RPBE//rev-vdW-DF2 run on rhombohedral B4C (remark: not checked against measurements) finished: ΔG_f(200 °C), harmonic approximation = -0.032 eV atom⁻¹, ΔG_f(300 °C), harmonic approximation = -0.032 eV atom⁻¹, ΔG_f(400 °C), harmonic approximation = -0.032 eV atom⁻¹
rev-vdW-DF2//r²SCAN+rVV10 run on ScF3(100) at its fivefold site, reaction ScBr3* → Sc vacancy + ScBr3(g) at a top Sc atom (originally bonded to 5 F), 1.62 nm² supercell (remark: not checked against measurements; a state may be metastable; the vacancy's form may be peculiar to r2SCAN+rVV10) finished: E_des(etch product) = 4.50 eV
transition-state theory on RPBE//r²SCAN+rVV10 run on SiO2(101) surface (α-cristobalite) bearing 4.9 OH/nm² as single silanols, reaction B-O-H* + HfCl4 → B-O-HfCl3* + HCl (next cycle's ligand exchange; following O-H* + BCl3 → O-BCl2* + HCl and then O-BCl2* + H2O → O-BCl(OH)* + HCl and then O-BCl(OH)* + H2O → O-B(OH)2* + HCl; the grafted B is bonded to one O of the surface), 1.63 nm² supercell (remark: r2SCAN+rVV10 missed its lab check on barriers; the products lie above the transition state) finished: log10 of the number of barrier crossings per second per free site from the gas at 1 Torr, 200 °C = -7.5, log10 of the number of barrier crossings per second per free site from the gas at 1 Torr, 300 °C = -6.1, log10 of the number of barrier crossings per second per free site from the gas at 1 Torr, 400 °C = -5.0
HSE06 run on monoclinic HfO2, Sn_Hf, charge -1, spin 1/2, about C1 symmetry, nucleus: O with 2 Hf at 2.02 to 2.10 Å and 1 Sn at 2.09 Å, 2.09 Å from the atom with the most spin (remark: this charge is never the stable one) finished: p-orbital spin population in the atom's PAW sphere = 0.049 electrons
r²SCAN+rVV10 run on wurtzite GaN containing 41.7 at.% erbium relative to total cations, zero stress, one Ga28Er20N48 special quasirandom structure (SQS), single-domain (remark: this method missed its lab check) finished: d33 piezoelectric coefficient = 21.7 pm/V, d31 piezoelectric coefficient = -9.2 pm/V, d15 piezoelectric coefficient = -5.3 pm/V, clamped-film piezoelectric coefficient d33,f along c = 10.11 pm/V
LAK on r²SCAN geometries run on amorphous InGaZnO4 of low density (5.24 g/cm³), O atom (bonded to 1 In, 1 Ga and 2 Zn at 1.80 to 2.34 Å), defect-free, quenched sample 5 (remark: such values missed their lab check; a learned potential made the glass; the sign means little, as η is near 1) finished: electric quadrupole coupling constant C_Q of the O-17 nucleus = -3.10 MHz
r²SCAN run on CeO2 in Fm-3m, #225, C1 fluorite lattice, fully relaxed shear along [110] on the (001) plane finished: lowest phonon frequency at 17.5% shear strain (small-supercell wavevectors, translational modes excluded, negative if imaginary) = 1.65 THz, lowest phonon frequency at 21% shear strain (small-supercell wavevectors, translational modes excluded, negative if imaginary) = -0.59 THz
r²SCAN+rVV10//rev-vdW-DF2 run on CH2C(O)CHCO adsorbate on Cu(111) (remark: the same calculation in rev-vdW-DF2 missed its lab check) finished: formation energy (gas-phase references: CH4, H2O, H2) = 6.77 eV
RPBE ΔSCF on r²SCAN+rVV10 geometries run on bare, unpassivated (110) RuAl, C atom (in CO; bonded to O, and to 2 Ru and Al of the surface) of reacted Cr(CO)6 (split into C5CrO5 (on Al and Ru) and CO (on Al and Ru)), coverage = 1.00/nm2 (remark: its lab check passed, but had no case like this; other products may be lower) finished: C 1s core-level binding energy relative to E_F (calibrated against one experimental peak) = 285.40 eV
r²SCAN run on amorphous InZnO_x (In/Zn = 1/2), In atom (bonded to 3 O and 2 H; to 5 O without the defect; 1.86 Å from the defect) at an O vacancy holding two H (charge 0; as two H on metals; the missing O was bonded to 4 In; nearest metals In at 2.3 Å, In at 2.6 Å, In at 2.6 Å, In at 2.8 Å and Zn at 3.0 Å) (remark: not checked against measurements; a learned potential made the glass; with the core hole its sign may differ) finished: In 1s XPS binding energy shift (initial-state approximation) referenced to the mean of all In sites in the defect-free film = 0.38 eV, initial-state indium 1s core-electron binding energy minus that of the same atom without the defect = 0.14 eV
RPBE//rev-vdW-DF2 run on CH3N* dissociation to CH2N* + H* on the CoSi(100) surface exposing both Co and Si finished: barrier height from the adsorbed reactant to the transition state = 0.78 eV
r²SCAN+rVV10//rev-vdW-DF2 run on the reaction cyclo[C(CH2CH3)CH2CH2CH2CH]* → cyclo[C(CH2CH3)CH2CH2CHCH]* + H* on Ni/Si-terminated NiSi(111) (remark: not checked against measurements) finished: reaction energy E_rxn, non-interacting separate adsorbates = -0.83 eV